Computed values

[SevenNet-0 (machine-learned potential)] rhombohedral CSTa2(11-20) [R-3m, rhombohedral], thickness t = 8.1 Å: surface energy = 1.53 J/m²
[r2SCAN meta-GGA] monoclinic MoNW(110) [P2/m, monoclinic], thickness t = 9.9 Å: surface energy = 2.47 J/m²
[PET-OMat-S (machine-learned potential)] hexagonal N2NbZr(11-20) [P-6m2, hexagonal], thickness t = 7.7 Å: surface energy = 2.13 J/m²
[PBE+D3(BJ)] NaGaSe2 [I4/mcm], (101) surface, 9.9 Å film (remark: doubtful: it includes the strain energy of another functional's geometry): surface energy = 0.62 J/m²